Calculated properties

Calculations on the reaction Ga(CH3)2* + H* → GaCH3* + CH4(g) (elimination from an adsorbed fragment; the group's CH3 leaves with the other site's H) at the two atoms of one dimer (Ge-Ga(CH3)2 and Ge-H) on otherwise H-passivated Ge(001)-2×1 surface (lateral cell area of 2.56 nm²) with HSE06-D3(BJ)//r2SCAN+rVV10 (remark: not checked against measurements) yield an activation energy barrier (Ea) of 1.80 eV and a reverse barrier from the adsorbed products of 1.30 eV.

With detailed balance with unit sticking on optB88-vdW//rev-vdW-DF2, we obtain for CH3CH(CH3)NCHCH3 adsorbed on Al-terminated Ni2Al3(10-11) (remark: the same calculation in rev-vdW-DF2 missed its lab check on binding energies) a log10 of the rate constant for desorption in s⁻¹ at 200 °C of -5.7, a log10 of the rate constant for desorption in s⁻¹ at 300 °C of -1.5 and a log10 of the rate constant for desorption in s⁻¹ at 400 °C of 1.5.

With HSE06 ΔSCF on r2SCAN geometries, we obtain for an O atom (of a hydroxyl; neighbours In at 2.24 Å (which has 6 O), In at 2.42 Å (5 O), In at 2.51 Å (5 O); H at 0.971 Å; 0.97 Å from the defect) at an O vacancy holding two H (charge +2; as one H on metal and a hydroxyl; the missing O was bonded to 3 In; nearest metals In at 2.0 Å, In at 2.3 Å, In at 2.7 Å, Zn at 2.8 Å and In at 3.5 Å) in amorphous In-Zn oxide (In:Zn = 5:1) (remark: a learned potential made the glass; without the cell's charged background, about 0.2 eV higher per unit of positive charge) a ΔEB(O 1s) with respect to the pristine-film O average of 1.65 eV.

Calculations on the band of the bend of OH bonded to Si (mixed with the skeletal bend at CH bonded to two C and Hf; the lower in wavenumber of 2 such; one mode per cell) at the reacting site after the step O-H* + Hf(MeCp)2Me(OMe) → O-Hf(MeCp)2(OMe)* + CH4 on alpha-cristobalite SiO2 (101) surface carrying 4.9 × 10¹⁴ single silanols/cm² (A_cell = 1.6 nm²) with r2SCAN+rVV10 (remark: such values missed their lab check in r2SCAN+rVV10; the product may have lower forms) yield a band position (harmonic approximation) of 874 cm^-1.

With harmonic transition-state theory on r2SCAN+rVV10//rev-vdW-DF2, we obtain for the reaction Ru(C6H6)(chd)* + O* → Ru(C6H6)* + cyclo[CH(O)CH2CH2CHCHCH]* on Ru(10-15) (chd: 1,3-cyclohexadiene) (remark: the same calculation in rev-vdW-DF2 missed its lab check on barriers; an adsorbate's ring lies on the surface, and has nearly left its metal; only an estimate, as no saddle converged) a log10 of the forward rate constant in s⁻¹ at 200 °C, per site at unit coverages of -9.8, a log10 of the forward rate constant in s⁻¹ at 300 °C, per site at unit coverages of -5.6 and a log10 of the forward rate constant in s⁻¹ at 400 °C, per site at unit coverages of -2.7.

With binary-encounter-Bethe (BEB) theory on Hartree-Fock orbitals with an ωB97M-V threshold, we obtain for gaseous Co(SiH3)(CO)2 (name: dicarbonyl(silyl)cobalt) (remark: not checked against measurements; its ionization threshold is unsure; a ground state's spin is unsure) a total electron-impact ionization cross section at 10 eV of 0.426 Å² and a total electron-impact ionization cross section at 12 eV of 0.996 Å².

With r2SCAN meta-GGA, we obtain for a Si dangling bond (backed by three Si, a centre of the Pb family) near the interface of (001) silicon with a SiO2 overlayer (0.9 Å into the Si from interface 1, total charge 0, reaction: Si• + H2 → Si-H + H) (remark: one path at one site in one model; the released atom ends up bonded, not free; the products have a lower arrangement; the same calculation in HSE06 missed its lab check) a reverse energy barrier of 0.34 eV and an EFS − EIS of 0.14 eV.

Calculations on the reaction N-SiH(NH2)2* + NH3 → N-Si(NH2)3* + H2 (co-reactant's ligand exchange; following N-H* + SiH2Cl2 → N-SiH2Cl* + HCl and then N-SiH2Cl* + NH3 → N-SiH2(NH2)* + HCl and then N-SiH2(NH2)* + NH3 → N-SiH(NH2)2* + H2; the grafted Si is bonded to one NH of the surface) on β-Si3N4(0001) (NH2: 6.0/nm², NH: 6.0/nm²) (lateral cell size 1.50 nm²) with HSE06-D3(BJ)//r2SCAN+rVV10 with a CCSD(T) cluster correction (remark: r2SCAN+rVV10 missed its lab check on barriers; a higher saddle may lie on the way) yield a ΔE‡ relative to the adsorbed reactants of 1.80 eV, an E(TS) − E(separated reactants) of 1.44 eV and a reverse barrier from the adsorbed products of 2.00 eV.

With a mean-field microkinetic model on r2SCAN+rVV10//rev-vdW-DF2 (worse than guessing on published processes), we obtain for thermal ALD of Cu on the (111) surface of Cu from Cu(P(CH3)3)(C5H5), then CH3CH2OH (doses: 10 Pa for 2 s then 100 Pa for 10 s, with 5 s purges) (remark: this model missed its lab check; the precursor already loosens a ligand as it lands; the model has no sink for the precursor's carbon, so any that stays limits growth; no sign that the precursor is stable) an ALD window upper limit (scan range 50–400 °C) of 400 °C.

Calculations on Al on Mg's site next to N on O's site in MgO (space group Fm-3m) (charge +1, spin 1/2, about C2v symmetry, nucleus: N with 1 Al at 1.98 Å and 5 Mg at 2.15 to 2.24 Å, part of the defect and with the most spin) with HSE06 hybrid DFT yield a ¹⁴N principal hyperfine coupling constant (smallest in magnitude) of -21.9 MHz, an intermediate-magnitude principal value of the ¹⁴N hyperfine tensor of -22.2 MHz, a ¹⁴N hyperfine A-tensor eigenvalue with the largest absolute value of 85.6 MHz and a core-polarization correction to the ¹⁴N Fermi-contact hyperfine coupling of -35.3 MHz.

With DFT (PBEsol), we obtain for the band of the antisymmetric deformation of SiH3 bonded to Ge (2 modes per cell) at the reacting site after the step SiH3CH3(g) → SiH3* + CH3* (at the two atoms of one dimer (bare Si and bare Ge)) on otherwise H-passivated Si(001)-(2×1) surface (A_cell = 2.4 nm²) (remark: not checked against measurements; the product may have lower forms) an IIR per cell (E ⊥ surface) of 1.5 km/mol.

With ωB97M-V/SMD//B3LYP-D4, we obtain for solution-phase oxidation of the Ge-Ge linkage of Ge(GeH3)2(OH)-GeH3 (a molecular cluster representing germanium) by CH3C(O)OOH together with HF in water (stepwise oxidation by 1 molar preassociated etchant with 3 added explicit waters) (remark: this method missed its lab check; no saddle was found, so a constrained structure stands in for it) a ΔE_elec of TS1 (Ge–O formation, H transfer) vs. separated reactants of -9.7 kJ/mol.